Computed values

[the Bethe-Salpeter equation for an X-ray absorption spectrum (on r2SCAN's bands)] hexagonal SbCl₅ (antimony pentachloride) (space group P6₃/mmc) (remark: at one of Cl's 2 sites): Cl K-edge XANES first-peak cross section (BSE) = 0.23 Mb
[the Bethe-Salpeter equation for an X-ray absorption spectrum (on r2SCAN's bands)] tetragonal ThNCl (thorium nitride chloride) (space group P4/nmm): Cl K-edge XANES first-peak cross section (BSE) = 0.22 Mb